Crystal & Symmetry & System & Functional & Remark & Result & observed \\
\hline
KMg4Bi3 & R-3m & - & DFT (PBEsol) & - & volume 31.7 Å³ per atom & - \\
FeNi8Au2 & C2/m, No. 12 & constrained to the FeNi8Cu2 lattice & DFT (PBEsol) & - & mean distance to the nearest neighbour 2.360 Å; mean distance from the Au site to its 12 nearest neighbours 2.537 Å & - \\
Ca2N2S & C2/c, No. 15 & under 8 GPa & SCAN & - & density of states within about 0.2 eV of the Fermi level 0.543 states/eV per atom & - \\
VCo2Si3 & R3m, No. 160 & uniaxial ε_[0001] = +1.5%, ε_⊥ = 0 & r2SCAN meta-GGA & - & mean distance to the nearest neighbour 2.315 Å; shortest distance from Si to its first shell of neighbours 2.316 Å; longest distance from Si to its first shell of neighbours 2.763 Å & - \\
Ni2AgCuIn2 & P-6m2, No. 187 & - & DFT (PBEsol) & - & density of states within about 0.2 eV of the Fermi level 0.486 states/eV per atom & - \\
post-perovskite magnesium metasilicate & - & (001) in-plane biaxial strain of -1% & HSE06 hybrid DFT & - & lattice constant a 2.652 Å; lattice constant b 8.990 Å; lattice constant c 6.668 Å; density 4.194 g/cm³; mean distance to the nearest neighbour 1.833 Å; shortest distance from Si to its first shell of neighbours 1.787 Å & unstrained MgSiO3 (enstatite, Pbca): density 3.19 g/cm³ (initial density before shock) \\
Sr3AsClBr2 & P4/mmm, No. 123 & (001) in-plane biaxial strain of -1% & HSE06 hybrid DFT & - & computed band gap 2.27 eV & - \\
AgVI4 & C2, No. 5 & - & MACE-MPA-0 (machine-learned potential) & - & energy of formation -0.52 eV per atom & - \\
Hf5Zn & P4/mmm, No. 123 & - & DFT (PBEsol) & - & elastic constant C33 136.9 GPa; elastic constant C44 80.23 GPa; Poisson's ratio (Hill average) 0.309; longitudinal speed of sound in a polycrystal 3.687 km/s; transverse speed of sound in a polycrystal 1.940 km/s; elastic Debye temperature 237.1 K & - \\
Al2TeS & P4/mmm, No. 123 & - & DFT-LDA & - & volume 20.6 Å³ per atom & - \\
NiGe2P3 & Cm, No. 8 & - & PET-OMat-S (machine-learned potential) & without LO-TO splitting & top optical phonon 388 cm⁻¹ & - \\
cesium tetraiodozincate (Cs2ZnI4) & P21/m, No. 11 & - & HSE06 hybrid DFT & - & computed smallest direct gap 4.215 eV & - \\
V6C3P & R3, No. 146 & - & DFT (PBEsol) & - & density of states within about 0.2 eV of the Fermi level 0.788 states/eV per atom & - \\
Hf2CoCu3Al2 & P3m1, No. 156 & -0.8% [11-20] uniaxial strain & GAM & - & volume 15.1 Å³ per atom & - \\
C10H4N2S2 & P-1, No. 2 & under 4 GPa & DD-r²SCANH & - & computed band gap 2.56 eV & - \\
HfSnS4 & C2/m, No. 12 & (100) in-plane biaxial strain of +1.5% & r²SCAN+D3(BJ) & - & computed band gap 0.30 eV & - \\
Ir6ZnAl5 & Cmmm, No. 65 & - & HSE06 hybrid DFT & - & density of states within about 0.4 eV of the Fermi level 0.090 states/eV per atom & - \\
In2GaAlP4 & P3m1, No. 156 & - & r²SCAN+D3(BJ) & - & elastic constant C33 171.1 GPa; elastic constant C44 33.99 GPa; Poisson's ratio (Hill average) 0.280; Vickers hardness (empirical estimate) 6.324 GPa; longitudinal speed of sound in a polycrystal 5.771 km/s; transverse speed of sound in a polycrystal 3.188 km/s & - \\
SnGePb4 & Cm, No. 8 & -1% [010] uniaxial strain & WC & - & density of states within about 0.2 eV of the Fermi level 0.224 states/eV per atom & - \\
Co7Sn & Fm-3m, No. 225 & constrained to the Pd7Sn lattice & optB88-vdW+SOC & - & density of states within about 0.2 eV of the Fermi level 1.759 states/eV per atom; largest spin moment on one atom 1.891 μB; largest orbital moment on one atom, in size 0.127 μB & - \\
Ti2Ag5 & R-3m, No. 166 & - & DFT (PBEsol) & - & density of states within about 0.2 eV of the Fermi level 0.589 states/eV per atom & - \\
Ga3Se2S & P3m1 & +1.5% biaxial strain in the (0001) plane & PBEsol+D3(BJ) & - & hole mass (harmonic mean over directions) 0.169 m_e; energy relative to the unstrained cell 3.532 meV/atom; mean in-plane stress, positive in tension 1.780 GPa & - \\
Ag3CrF7 & Cm, No. 8 & - & r2SCAN meta-GGA & - & computed band gap 0.00 eV & - \\
VFe4AlSi2 & R-3m, No. 166 & R-3m atomic arrangement with 50% mixed pairs & MACE-MPA-0 (machine-learned potential) & - & energy of formation -0.48 eV per atom & - \\